DFT results

[r2SCAN+U] double perovskite CaMnTi₂O₆ (space group #105): formation energy = -3.13 eV per atom
[r2SCAN+U] NaMn₂F₆ (space group #146) (remark: the magnetic order is undecided): magnetic moment = 0.00 μB per atom
[r2SCAN+D3] NHCl₄ (space group #2): density = 1.94 g/cm³
[HSE] K₂MoCl₄ (space group #123): calculated least direct gap = 3.36 eV
[r²SCAN] YFe₂GeSi (space group #107): largest atomic moment = 2.67 μB, magnetisation = 0.74 T, size of the spin polarisation at Fermi level = 11 %, lead of parallel spins over the best other order = 37 meV per magnetic atom
[r²SCAN] FeF4 (space group Cmmm): magnetic moment = 0.80 μB per atom
[r2SCAN+rVV10] NaMg₂TlBi₂ (space group #99): magnetic moment = 0.00 μB per atom
[GGA-PBEsol] Ti₅Sn₂S₁₂ (space group #10): density = 3.67 g/cm³, states at Fermi level = 0.06 per eV per atom